Computed values

When Ti on Mg's site next to a vacancy of Mg in MgO [Fm-3m] (charge -1, spin 1/2, about Cs symmetry, nucleus: O with 5 Mg at 2.11 to 2.16 Å and 1 Ti at 2.14 Å, 2.14 Å from the atom with the most spin) is calculated with DD-PBE0 on HSE06 geometries, the isotropic ¹⁷O HFCC is 1.28 MHz, the A_dip(¹⁷O) (A∥ = A_iso + 2A_dip) is -0.67 MHz, the ¹⁷O nuclear quadrupole coupling e²Qq/h is -0.66 MHz and the site spin magnetisation (Voronoi-cell integration) is 0.004 electrons.
When a Ni atom occupying a Zn lattice site in B4 zinc(II) oxide (charge 0, spin 1, about Cs symmetry, nucleus: O with 1 Ni at 1.97 Å and 3 Zn at 1.97 to 1.98 Å, 1.97 Å from the atom with the most spin) is calculated with r2SCAN on HSE06 geometries (remark: in a test radical the isotropic part was over 25% off the all-electron value), the isotropic ¹⁷O HFCC is -21.4 MHz and the A_dip(¹⁷O) (A∥ = A_iso + 2A_dip) is -5.99 MHz.
When a Zr atom occupying a Hf lattice site complexed with an O vacancy defect in ferroelectric orthorhombic hafnia (charge -1, spin 1/2, on the O site with 4 Hf at a mean 2.18 Å, about C1 symmetry, nucleus: O with 2 Hf at 2.01 to 2.08 Å and 1 Zr at 2.21 Å, 2.21 Å from the atom with the most spin) is calculated with r2SCAN on HSE06 geometries (remark: the electron may be partly the host's own; in a test radical the isotropic part was over 25% off the all-electron value), the isotropic ¹⁷O HFCC is -12.4 MHz and the A_dip(¹⁷O) (A∥ = A_iso + 2A_dip) is -3.94 MHz.
We ran DD-PBE0 on HSE06 geometries on a Zr atom occupying an Al lattice site complexed with the H interstitial in alpha-aluminum oxide (charge +1, spin 1/2, about C1 symmetry, nucleus: O with 1 H at 1.59 Å and 4 Al at 1.90 to 2.04 Å, 1.59 Å from the atom with the most spin) (remark: this charge is never the stable one) and found that its isotropic ¹⁷O HFCC is -95.9 MHz, its A_dip(¹⁷O) (A∥ = A_iso + 2A_dip) is -27.2 MHz, its ¹⁷O nuclear quadrupole coupling e²Qq/h is 1.65 MHz and its site spin magnetisation (Voronoi-cell integration) is 0.159 electrons.
We ran PBEsol on HSE06 geometries on a C atom occupying a Si lattice site complexed with a S atom occupying an O lattice site in alpha-quartz silicon dioxide (charge +1, spin 1/2, about C1 symmetry, nucleus: O with 2 Si at 1.61 Å, 2.88 Å from the atom with the most spin) and found that its isotropic ¹⁷O HFCC is -7.07 MHz, its A_dip(¹⁷O) (A∥ = A_iso + 2A_dip) is -7.52 MHz, its ¹⁷O nuclear quadrupole coupling e²Qq/h is -4.42 MHz and its site spin magnetisation (Voronoi-cell integration) is 0.046 electrons.
When an Al atom occupying a Zr lattice site complexed with a F atom occupying an O lattice site in ordered Hf0.5Zr0.5O2 [Pc, #7] (polar orthorhombic phase, Hf and Zr in alternate (001) planes, charge +1, spin 1/2, on the O site with 2 Hf and 1 Zr at a mean 2.11 Å, about C1 symmetry, nucleus: O with 2 Zr at 2.00 to 2.25 Å and 1 Hf at 2.13 Å, 2.78 Å from the atom with the most spin) is calculated with DD-PBE0 on HSE06 geometries (remark: a lower, rearranged state exists), the isotropic ¹⁷O HFCC is -5.99 MHz, the A_dip(¹⁷O) (A∥ = A_iso + 2A_dip) is -5.82 MHz, the ¹⁷O nuclear quadrupole coupling e²Qq/h is 1.51 MHz and the site spin magnetisation (Voronoi-cell integration) is 0.033 electrons.
We ran HSE06 on C on O's site next to Ge on Zr's site in monoclinic ZrO2 [P21/c] (charge -1, spin 1/2, on the O site with 4 Zr at a mean 2.21 Å, about C1 symmetry, nucleus: O with 3 Zr at 2.05 to 2.17 Å, 3.09 Å from the atom with the most spin) (remark: this charge is never the stable one) and found that its isotropic ¹⁷O HFCC is -6.55 MHz, its A_dip(¹⁷O) (A∥ = A_iso + 2A_dip) is -3.30 MHz, its ¹⁷O nuclear quadrupole coupling e²Qq/h is -0.73 MHz, its η_Q is 0.30, its site spin magnetisation (Voronoi-cell integration) is 0.024 electrons and its PAW-sphere s spin population of the atom is 0.001 electrons.
When a Mn atom occupying a Ti lattice site in tetragonal STO [I4/mcm, #140] (charge -1, spin 2, about C1 symmetry, nucleus: O with 1 Ti at 1.93 Å, 1 Mn at 1.94 Å and 4 Sr at 2.71 to 2.79 Å, 1.94 Å from the atom with the most spin) is calculated with PBEsol on HSE06 geometries (remark: some of the distortion may be the host's own), the isotropic ¹⁷O HFCC is -0.29 MHz, the A_dip(¹⁷O) (A∥ = A_iso + 2A_dip) is 1.36 MHz, the ¹⁷O nuclear quadrupole coupling e²Qq/h is -2.71 MHz and the site spin magnetisation (Voronoi-cell integration) is 0.035 electrons.